First-principles data

MgAu5Ga (0 0 1) surface (space group P4/mmm), outermost layer Ga, subsurface 2 Au and, on the other side, outermost layer 2 Au, subsurface MgAu
functional: r²SCAN
average surface energy of the two slab faces: 0.96 J m-2
mean direction-averaged surface stress (tensile positive): 1.5 N/m